Simulation summary

With HISS, we obtain for H_i near SiO₂/4H-SiC on the polar (0001) and (0001̄) faces (model 3) (1.4 Å deep in amorphous SiO₂, counted from interface 1 (Si face (0001) of 4H-SiC), coordinated by 1 C at charge +1, by 1 C at charge -1) (remark: one site in one model; its rebonding leaves an atom further out short of a bond; the same calculation in HSE06 missed its lab check) a trap energy E_T − E_V for the +1/0 transition, with E_V of 4H-SiC of 2.02 eV and a trap energy E_T − E_V for the 0/-1 transition, with E_V of 4H-SiC of 3.22 eV.